compound  system  theory  remark  O 1s core-electron binding energy (CEBE) from the adsorbate-free substrate's vacuum level on a scale anchored to one measured line [eV]  O 1s chemical shift referenced to the substrate's own O 1s line [eV]  initial-state component of the O 1s binding energy shift with respect to the substrate line [eV]  O 1s XPS shift due to final-state effects, measured from the substrate's own peak [eV]
OH-terminated amorphous InGaZnO4 (6.9 OH nm⁻²)  O atom (in AlClHO; bonded to H and Al, and to Zn of the surface) of the adsorbed product of the step O-AlMeCl* + H2O → O-AlCl(OH)* + CH4 (earlier: AlMe2Cl monomer binds at O-H and loses Me as CH4), θ = 0.86 nm⁻²  r²SCAN ΔSCF on r²SCAN+rVV10 geometries  its lab check passed, but had no case like this; one small patch, and a learned potential made the glass; the surface is metastable, as it has a lower form; the product may have lower forms  537.19  2.64  0.79  1.85